Computed values

Calculations on intermetallic CrAu₆In (P4/mmm) with PBEsol+DMFT (remark: not the ground state) yield a largest long-lived d-shell local moment in the paramagnetic state of 4.509 μ_B and a largest instantaneous d-shell moment m_inst of 4.568 μ_B.